DFT results

Within GGA-PBEsol, IrNi4Ag3 [P3m1] is found to have an electronic density of states near the Fermi level (within about 0.2 eV) of 1.284 states/eV per atom, a spin polarization near E_F of -55.18 % and a largest local spin magnetic moment μ_spin of 0.703 μB.
Au₂GaGe₂ [Cmc2₁, orthorhombic] (fixed Au₂GaSn₂ cell) was studied in HSE, where its electronic density of states near the Fermi level (within about 0.2 eV) equals 0.234 states/eV per atom.
Within GGA-PBEsol, CeRu2As2 [I4/mmm] (on the lattice of CeRu2P2) (remark: doubtful) is found to have an electronic density of states near the Fermi level (within about 0.2 eV) of 0.941 states/eV per atom.
ScHfAu₄Si₂ [Amm2, orthorhombic] was studied in GGA-PBEsol, where its electronic density of states near the Fermi level (within about 0.2 eV) equals 0.311 states/eV per atom, its Hill-averaged shear modulus G_H equals 46.86 GPa, its modulus of elasticity (Hill average) equals 127.7 GPa, its Poisson's ratio (Hill) equals 0.362, its polycrystalline longitudinal sound velocity equals 4.091 km s⁻¹ and its polycrystalline transverse sound velocity equals 1.902 km s⁻¹.
MgSn₄Se₅ [R3̄m, rhombohedral] was studied in vdW-DF-C09, where its electronic density of states near the Fermi level (within about 0.2 eV) equals 0.024 states/eV per atom.
Within GGA-PBEsol, LaNiSn₂ [Cmcm, orthorhombic] (biaxially strained by -0.8% in the (001) plane) is found to have an electronic density of states near the Fermi level (within about 0.2 eV) of 0.479 states/eV per atom, a strain energy of 1.397 meV atom⁻¹ and a mean biaxial stress (tension positive) of -1.193 GPa.
Within optB88-vdW, Sb₂AsSe₂ [C2/m, monoclinic] is found to have an electronic density of states near the Fermi level (within about 0.2 eV) of 0.029 states/eV per atom.
La₂Au₃Al₄Ge [P4̄m2, tetragonal] was studied in LAK, where its electronic density of states near the Fermi level (within about 0.2 eV) equals 0.350 states/eV per atom.
Within r²SCAN, Ti2Fe2Ir2SnAl [P-4m2] is found to have an electronic density of states near the Fermi level (within about 0.2 eV) of 0.353 states/eV per atom, a spin polarization near E_F of 81.15 % and a largest local spin magnetic moment μ_spin of 1.026 μB.
Within r²SCAN, WRhNi₂ [I4/mmm, tetragonal] (biaxially strained by -1% in the (100) plane) (remark: doubtful: the average over energy may be far from the value at the Fermi level itself, and can even change the other way) is found to have an electronic density of states near the Fermi level (within about 0.2 eV) of 0.664 states/eV per atom.
Within rev-vdW-DF2, Cu2Al3 [I4/mmm] is found to have an electronic density of states near the Fermi level (within about 0.2 eV) of 0.342 states/eV per atom.
FeIr₂Rh [I4̄m2, tetragonal] was studied in vdW-DF-cx, where its electronic density of states near the Fermi level (within about 0.2 eV) equals 1.060 states/eV per atom, its average band velocity magnitude at E_F equals 3.584 10⁵ m/s, its spin polarization near E_F equals 4.18 % and its largest local spin magnetic moment μ_spin equals 2.479 μB.